First-principles data

compound	symmetry	case	theory	remark	result
rhombohedral Nb2Fe3Co	R-3m	Ni_Fe, 1 in 12	vdW-DF2	-	density of states within about 0.4 eV of the Fermi level 1.298 states/eV per atom; spin polarisation near the Fermi level -1.41 %; largest spin moment on one atom 1.297 μB
paramontroseite VO2	Pnma	Hf substituting for V, 1 in 8	optPBE-vdW	doubtful: the cells may differ in a second way, such as a distortion that only some of them made, so their differences needn't come from the stated change	density of states within about 0.4 eV of the Fermi level 0.509 states/eV per atom; largest spin moment on one atom 1.233 μB
hexagonal NbMo3Se8	P-6m2	P_Se (site 2 of 4), 1 in 24	r²SCAN+D3(BJ)	-	density of states within about 0.4 eV of the Fermi level 0.309 states/eV per atom
monoclinic PtAu2Cu3	C2/m	neutral Pt_Au (site 2 of 3), 36-atom cell	r²SCAN-L	-	density of states within about 0.4 eV of the Fermi level 0.308 states/eV per atom